{"formula": "In4Ga3Sb7", "sg": "R3m", "case": "R3m order with 14% unlike pairs", "xc": "GGA-PBEsol", "density [g/cc]": 5.629, "average nearest-neighbor distance [Å]": 2.725, "cell parameter a [Å]": 4.492, "cell parameter along the c axis [Å]": 77.03}